Computed values

We ran PBEsol on HSE06 geometries on a defect pair of a S dopant on an O site and H at an interstitial site (S_O–H_i) in monoclinic hafnium(IV) oxide (P21/c) (charge 0, spin 1/2, on the O site with 3 Hf at a mean 2.08 Å, about C1 symmetry, nucleus: O with 3 Hf at 2.05 to 2.11 Å and 1 H at 2.31 Å, 2.31 Å from the atom with the most spin) (remark: this charge is never the stable one) and found that its ¹⁷O isotropic hyperfine coupling constant is -3.53 MHz, its axial component of the ¹⁷O hyperfine tensor, (A∥ − A_iso)/2 is -2.85 MHz, its e²qQ/h for ¹⁷O is -0.73 MHz and its Voronoi atomic spin population ρ is 0.020 electrons.